When dititanium nitride (P-3m1, #164) is calculated with HSE12s (remark: without LO-TO splitting), the highest zone-center phonon is 592 cm-1.

We ran r2SCAN meta-GGA on Ta5Mo2 (I4/mmm) (remark: without LO-TO splitting) and found that its highest zone-center phonon is 233 cm-1.

We ran SevenNet-0 (machine-learned potential) on BaRh2GaAs (I4mm, #107) (remark: without LO-TO splitting) and found that its highest zone-center phonon is 224 cm-1.

We ran DFT (PBEsol) on YAu5 (P-62m) (remark: without LO-TO splitting) and found that its highest zone-center phonon is 178 cm-1.

We ran HSE06 hybrid DFT on LiMgLaPd2 (I-4m2) (-0.8% uniaxial strain along [100]) (remark: without LO-TO splitting) and found that its highest zone-center phonon is 373 cm-1.

When InSc2Hf (P4/mmm, #123) is calculated with DFT (PBEsol) (remark: without LO-TO splitting), the highest zone-center phonon is 202 cm-1.

We ran r2SCAN meta-GGA on Pb3Sn3SeS5 (Cm, #8) (-0.75% biaxial strain parallel to (100)) (remark: without LO-TO splitting) and found that its highest zone-center phonon is 237 cm-1.

We ran DFT-LDA on Cr2Rh (Fd-3m, #227) (remark: without LO-TO splitting) and found that its highest zone-center phonon is 302 cm-1.

When Al2SSe2 (C2/m, #12) is calculated with PET-MAD-S 1.6 (machine-learned potential) (remark: without LO-TO splitting), the highest zone-center phonon is 446 cm-1.

When actinium(III) oxide (P-3m1, #164) (at p = 4 GPa) is calculated with PET-OMat-S+D3(BJ) (machine-learned potential) (remark: without LO-TO splitting), the highest zone-center phonon is 443 cm-1.

When rhombohedral LaGaO3 (R-3c) (-3% uniaxial strain along [0001]) is calculated with DFT (PBEsol) (remark: without LO-TO splitting), the highest zone-center phonon is 707 cm-1.

We ran DFT (PBEsol) on InBPSb (Pmm2, #25) (remark: without LO-TO splitting) and found that its highest zone-center phonon is 770 cm-1.

When Rb2InScS4 (P2/m, #10) is calculated with MACE-MPA-0 (machine-learned potential) (remark: without LO-TO splitting), the highest zone-center phonon is 285 cm-1.

We ran DFT (PBEsol) on Fe5Ru (Cmmm, #65) (remark: without LO-TO splitting) and found that its highest zone-center phonon is 318 cm-1.

We ran PET-OMat-S (machine-learned potential) on CuSnBi (F-43m, #216) (remark: without LO-TO splitting) and found that its highest zone-center phonon is 101 cm-1.

When indium sulfide bromide (P3m1, #156) is calculated with rev-vdW-DF2 (remark: without LO-TO splitting), the highest zone-center phonon is 269 cm-1.

We ran DFT (PBEsol) on ReAlGe (P4/nmm) (remark: without LO-TO splitting) and found that its highest zone-center phonon is 416 cm-1.

When ScZrRuRh (F-43m) is calculated with DFT (PBEsol) (remark: without LO-TO splitting), the highest zone-center phonon is 255 cm-1.

We ran HSE06 hybrid DFT on V3Fe (Pm-3n, #223) (remark: without LO-TO splitting) and found that its highest zone-center phonon is 372 cm-1.

When Al3As2Sb (P3m1, #156) (-1% biaxial strain parallel to (0001)) is calculated with DFT (PBEsol) (remark: without LO-TO splitting), the highest zone-center phonon is 372 cm-1.

When strontium dialuminate (C2/c, #15) (+1% biaxial strain parallel to (001)) is calculated with DFT (PBEsol) (remark: without LO-TO splitting), the highest zone-center phonon is 924 cm-1.

When ordered Mg0.5Zn0.5S (Pmn21, #31) is calculated with r2SCAN meta-GGA (remark: without LO-TO splitting), the highest zone-center phonon is 378 cm-1.

When TiIrRhIn (I-4m2) (+0.5% biaxial strain in the (001) plane) is calculated with PET-OMAD-S (machine-learned potential) (remark: without LO-TO splitting), the highest zone-center phonon is 232 cm-1.

Experimentally, unstrained HfO2 (monoclinic, P21/c) has a highest zone-centre phonon of 774 cm⁻¹ (highest Raman-active mode, Raman spectroscopy). We ran DFT (PBEsol) on monoclinic hafnium dioxide (+3% shear deformation between [100] and [010]) (remark: without LO-TO splitting) and found that its highest zone-center phonon is 762 cm-1.